HSE06 ΔSCF on r2SCAN+rVV10 geometries gives a Cl atom (bonded to Si of the surface) of reacted PCl3 (split into Cl2P (on Si) and Cl (on Si)) on OH- and H-passivated Si(100)-2×1 (one of each per dimer, OH lining one side of the row and H the other) (coverage 0.85 per nm²) (remark: not checked against measurements; the surface is metastable, as it has a lower form; other products may be lower) a Cl 2p3/2 BE shift (reference: Cl attached to P in PCl3 vapor) of -2.51 eV.
PBEsol ΔSCF on r2SCAN+rVV10 geometries predicts that a Cl atom (in ClH2Si; bonded to Si; accepting an H bond from O) of reacted SiH2Cl2 (split into ClH3OSi (with OH from the slab, with no bond to the surface) and Cl (on Al)) on α-Al2O3 with a hydroxylated (0001) facet carrying terminal OH at 5.1 nm⁻² and bridged OH at 5.1 nm⁻² (coverage 0.73 per nm²) (remark: not checked against measurements; other products may be lower) has a Cl 2p3/2 BE shift (reference: Cl attached to Si in SiH2Cl2 vapor) of -1.25 eV.
RPBE ΔSCF on r2SCAN+rVV10 geometries gives a Cl atom (bonded to W) of intact adsorbed WCl5 on adsorbate-free Rh(111) (coverage 1.01 per nm²) (remark: not checked against measurements; includes a rearrangement of the slab; may be in another magnetic state; at best metastable, as a reacted form is lower; a charge-transfer final state, so the main line may lie higher) a Cl 2p3/2 binding energy shift relative to Cl bonded to H in gas-phase HCl (work function of the adsorbate-free surface added) of -4.72 eV.
RPBE ΔSCF on r2SCAN+rVV10 geometries predicts that a Cl atom (in Cl3Zr; bonded to Zr; accepting an H bond from N; one of 3 alike) of the adsorbed product of the step N-H* + ZrCl4 → N-ZrCl3* + HCl on TiN(111) with a complete NH monolayer at the would-be N positions (coverage 1.08 per nm²) (remark: not checked against measurements; an idealized termination; the product may have lower forms) has a Cl 2p3/2 binding energy shift relative to Cl bonded to Zr in gas-phase ZrCl4 (work function of the adsorbate-free surface added) of -5.07 eV.
r2SCAN ΔSCF on r2SCAN+rVV10 geometries predicts that a Cl atom (bonded to Si) of intact adsorbed SiCl2 on HfO2(-111) (monoclinic, hydroxylated, 2.3 terminal OH nm⁻² + 2.3 bridging OH nm⁻²) (coverage 0.76 per nm²) (remark: not checked against measurements; at best metastable, as a reacted form is lower) has a Cl 2p3/2 BE shift (reference: Cl attached to Si in SiCl2 vapor) of -2.37 eV, an initial-state component of the Cl 2p3/2 binding energy shift with respect to Cl bound to Si in gaseous SiCl2 of -1.31 eV and a Cl 2p3/2 BE shift due to final-state effects, referenced to Cl bound to Si in SiCl2 vapor of -1.06 eV.
HSE06 ΔSCF on r2SCAN+rVV10 geometries gives a Cl atom (bonded to Al; accepting an H bond from O) of intact adsorbed AlMe2Cl on α-quartz SiO2(10-10) with 7.6 vicinal silanols per nm² (coverage 0.76 per nm²) (remark: not checked against measurements) a core-level Cl 2p3/2 binding-energy shift relative to Cl bonded to Al in gaseous AlMe2Cl of -0.96 eV.
PBEsol ΔSCF on r2SCAN+rVV10 geometries predicts that a Cl atom (bonded to Si; accepting an H bond from N; one of 2 alike) of intact adsorbed SiH2Cl2 on AlN(10-10) with one NH2 adsorbed at each top-layer Al site and one H at each top-layer N site (coverage 1.08 per nm²) (remark: not checked against measurements; partly dissociated, with a bond stretched by over 18%) has a Cl 2p3/2 BE shift (reference: Cl attached to Si in SiH2Cl2 vapor) of -4.72 eV.
r2SCAN ΔSCF on r2SCAN+rVV10 geometries predicts that a Cl atom (in AlCl2; bonded to Al; accepting an H bond from O) of the adsorbed product of the step O-H* + AlCl3 → O-AlCl2* + HCl on hydroxylated bixbyite In2O3(111) substrate with 3.4 × 10¹⁴ bridging OH groups/cm² (coverage 0.56 per nm²) (remark: not checked against measurements; the product may have lower forms) has a Cl 2p3/2 BE shift (reference: Cl attached to Al in AlCl3 vapor) of -2.78 eV, an initial-state component of the Cl 2p3/2 binding energy shift with respect to Cl bound to Al in gaseous AlCl3 of -1.65 eV and a Cl 2p3/2 BE shift due to final-state effects, referenced to Cl bound to Al in AlCl3 vapor of -1.13 eV.
PBEsol ΔSCF on r2SCAN+rVV10 geometries predicts that a Cl atom (in CH3AlCl; bonded to Al, and to Si of the surface) of reacted AlMe2Cl (split into CH3AlCl (on Ge and Si) and CH3 (on Si)) on p(2×2) asymmetric-dimer phase of clean Si0.5Ge0.5(100) (coverage 0.82 per nm²) (remark: not checked against measurements; one random arrangement of the alloy; other products may be lower) has a core-level Cl 2p3/2 binding-energy shift relative to Cl bonded to Al in gaseous AlMe2Cl of -0.55 eV.
RPBE ΔSCF on r2SCAN+rVV10 geometries predicts that a Cl atom (bonded to 3 Co of the surface; one of 2 alike) of reacted AlMeCl2 (split into CH3Al (on Co) and 2 × Cl (on Co)) on bare Co(0001) (coverage 1.19 per nm²) (remark: not checked against measurements; other products may be lower) has a core-level Cl 2p3/2 binding-energy shift (relative to Cl bonded to Al in gaseous AlMeCl2, after adding the adsorbate-free surface's work function) of -2.28 eV.
PBEsol ΔSCF on r2SCAN+rVV10 geometries predicts that a Cl atom (in Cl4W; bonded to W, and to 2 Cu of the surface) of the adsorbed product of the step WCl5 → WCl4* + Cl* on adsorbate-free Cu(111) (coverage 1.14 per nm²) (remark: not checked against measurements; may be in another magnetic state; the product may have lower forms) has a Cl 2p3/2 binding energy shift relative to Cl bonded to H in gas-phase HCl (work function of the adsorbate-free surface added) of -3.89 eV.
PBEsol ΔSCF on r2SCAN+rVV10 geometries predicts that a Cl atom (no bond to the surface; accepting an H bond from O) of reacted Cl2 (split into Cl (on Ge) and Cl (with no bond to the surface)) on OH- and H-passivated Ge(100)-2×1 (one of each per dimer, OH lining one side of the row and H the other) (coverage 0.78 per nm²) (remark: not checked against measurements; other products may be lower) has a Cl 2p3/2 BE shift (reference: Cl attached to Cl in Cl2 vapor) of -6.01 eV.
PBEsol ΔSCF on r2SCAN+rVV10 geometries gives a Cl atom (bonded to Hf, and to Zn of the surface; one of 4 alike) of intact adsorbed HfCl4 on bare w-ZnO(10-10) (coverage 0.75 per nm²) (remark: not checked against measurements) a Cl 2p3/2 BE shift (reference: Cl attached to Hf in HfCl4 vapor) of -1.84 eV.
r2SCAN ΔSCF on r2SCAN+rVV10 geometries predicts that a Cl atom (in Cl4W; bonded to W, and to 2 Mo of the surface) of reacted WCl5 (split into Cl4W (on Mo and O) and Cl (on Mo)) on Mo(110)-(2×1) with 0.5 ML of O in threefold hollow sites (coverage 0.89 per nm²) (remark: not checked against measurements; other products may be lower) has a Cl 2p3/2 binding energy shift relative to Cl bonded to H in gas-phase HCl (work function of the adsorbate-free surface added) of -3.29 eV, a Cl 2p3/2 BE shift, initial-state part (adsorbate-free surface WF added, reference: Cl bonded to H in gas-phase HCl) of 0.98 eV and an electronic relaxation part of the work-function-corrected chlorine 2p3/2 XPS shift vs. Cl attached to H in HCl vapour (Φ of the adsorbate-free surface added) of -4.27 eV.
r2SCAN ΔSCF on r2SCAN+rVV10 geometries gives a Cl atom (in CH3AlCl; bonded to Al; accepting an H bond from O) of the adsorbed product of the step O-H* + AlMe2Cl → O-AlMeCl* + CH4 on amorphous Ta2O5 with 4.7 OH per nm² (coverage 0.79 per nm²) (remark: not checked against measurements; one small patch, and a learned potential made the glass; the surface is metastable, as it has a lower form; the product may have lower forms) a core-level Cl 2p3/2 binding-energy shift relative to Cl bonded to Al in gaseous AlMe2Cl of -2.28 eV, an initial-state part of the Cl 2p3/2 shift (relative to Cl bonded to Al in gaseous AlMe2Cl) of -1.07 eV and a final-state (screening) part of the Cl 2p3/2 shift (relative to Cl bonded to Al in gaseous AlMe2Cl) of -1.21 eV.
HSE06 ΔSCF on r2SCAN+rVV10 geometries gives a Cl atom (bonded to Zr of the surface) of reacted SiMe3Cl (split into C3H9Si (on O) and Cl (on Zr)) on fluorinated m-ZrO2(001) with 7.5 bridging F/nm² (coverage 0.93 per nm²) (remark: not checked against measurements; other products may be lower) a core-level shift (CLS) of Cl 2p3/2 with respect to Cl bound to Si in the free chlorotrimethylsilane molecule of -1.83 eV.
PBEsol ΔSCF on r2SCAN+rVV10 geometries predicts that a Cl atom (in Cl4W; bonded to W) of reacted WCl6 (split into Cl4W (on Ru) and 2 × Cl (on Ru)) on adsorbate-free Ru(0001) (coverage 0.99 per nm²) (remark: not checked against measurements; other products may be lower) has a Cl 2p3/2 binding energy shift relative to Cl bonded to W in gas-phase WCl6 (work function of the adsorbate-free surface added) of -2.32 eV.
PBEsol ΔSCF on r2SCAN+rVV10 geometries gives a Cl atom (bonded to Si, and to Mg of the surface; Cl-Si 2.29 Å, Cl-surface Mg 2.49 Å; one of 2 alike) of intact adsorbed SiHCl3 on MgO(100) (clean surface) (coverage 0.71 per nm²) (remark: not checked against measurements; a bond of the surface opens) a Cl 2p3/2 BE shift (reference: Cl attached to Si in SiHCl3 vapor) of -3.36 eV.
PBEsol ΔSCF on r2SCAN+rVV10 geometries predicts that a Cl atom (in Cl3Zr; bonded to Zr) of reacted ZrCl4 (split into Cl3Zr (on Ga and O) and Cl (on Ga)) on bare (010) face of beta-Ga2O3 (coverage 0.73 per nm²) (remark: not checked against measurements; the surface is metastable, as it has a lower form; other products may be lower) has a Cl 2p3/2 BE shift (reference: Cl attached to Zr in ZrCl4 vapor) of -2.29 eV.
PBEsol ΔSCF on r2SCAN+rVV10 geometries gives a Cl atom (in Cl3W; bonded to W; one of 3 alike) of the adsorbed product of the step WCl4* → WCl3* + Cl* (earlier: WCl5 dissociates at its bond to Cl) on adsorbate-free Pt(111) (coverage 0.94 per nm²) (remark: not checked against measurements; the program warned about the relaxation's electronic state; the product may have lower forms) a Cl 2p3/2 binding energy shift relative to Cl bonded to H in gas-phase HCl (work function of the adsorbate-free surface added) of -3.24 eV.
r2SCAN ΔSCF on r2SCAN+rVV10 geometries predicts that a Cl atom (bonded to 3 Au of the surface) of the adsorbed product of the step MoO2Cl2 → MoO2Cl* + Cl* on bare Au(111) (coverage 0.86 per nm²) (remark: not checked against measurements; the real surface's full reconstruction is left out; the product may have lower forms) has a Cl 2p3/2 binding energy shift relative to Cl bonded to Mo in gas-phase MoO2Cl2 (work function of the adsorbate-free surface added) of -3.90 eV, a Cl 2p3/2 BE shift, initial-state part (adsorbate-free surface WF added, reference: Cl bonded to Mo in gas-phase MoO2Cl2) of -0.66 eV and an electronic relaxation part of the work-function-corrected chlorine 2p3/2 XPS shift vs. Cl attached to Mo in MoO2Cl2 vapour (Φ of the adsorbate-free surface added) of -3.24 eV.
r2SCAN ΔSCF on r2SCAN+rVV10 geometries gives a Cl atom (in Cl4Hf; bonded to Hf; Cl-Hf 2.34 Å; one of 2 alike) of reacted HfCl4 (turned into Cl4H2HfS (with H2S from the slab, on S and Zn)) on zinc-blende ZnS(110) with mixed molecular and dissociated H2S, one per top Zn, one third as SH and H (coverage 0.82 per nm²) (remark: not checked against measurements; the surface is metastable, as it has a lower form; other products may be lower) a Cl 2p3/2 BE shift (reference: Cl attached to Hf in HfCl4 vapor) of -2.53 eV, an initial-state component of the Cl 2p3/2 binding energy shift with respect to Cl bound to Hf in gaseous HfCl4 of -1.31 eV and a Cl 2p3/2 BE shift due to final-state effects, referenced to Cl bound to Hf in HfCl4 vapor of -1.22 eV.
HSE06 ΔSCF on r2SCAN+rVV10 geometries gives a Cl atom (bonded to 3 F, and to O of the surface) of intact adsorbed ClF3 on clean (101)-oriented anatase-type TiO2 surface (coverage 0.86 per nm²) (remark: not checked against measurements; at best metastable, as a reacted form is lower; less sure, as electrons probably drifted into a level that the hole pulls down) a ΔE_B(Cl 2p3/2) relative to Cl bound to 3 F in ClF3(g) of -2.86 eV.
RPBE ΔSCF on r2SCAN+rVV10 geometries gives a Cl atom (bonded to W, and to Co and Si of the surface) of intact adsorbed WOCl4 on bare CoSi2(111), ending in a Si-Co-Si trilayer (coverage 0.91 per nm²) (remark: not checked against measurements; partly dissociated, with a bond stretched by over 18%; at best metastable, as a reacted form is lower) a Cl 2p3/2 binding energy shift relative to Cl bonded to W in gas-phase WOCl4 (work function of the adsorbate-free surface added) of -2.32 eV.